First-principles data

DFT (PBE) predicts that LaYSc2O6 in Pm (pressurized to 4.5 GPa) has a longest distance from Sc to its first shell of neighbours of 2.381 Å and a change in volume of -4.134 %.
DFT (PBE) gives Sc3InN4 in Pmmm a longest distance from Sc to its first shell of neighbours of 2.291 Å.
DFT (PBEsol) predicts that Sc2GeSi in Amm2 (biaxial ε∥ = +1%, (001) plane) has a longest distance from Sc to its first shell of neighbours of 2.986 Å and a strain normal to the (001) plane of -0.296 %.
DFT (PBEsol) predicts that InSc2BN4 in Cm (+1.5% biaxial strain in the (010) plane) has a longest distance from Sc to its first shell of neighbours of 2.354 Å and a strain normal to the (010) plane of -1.689 %.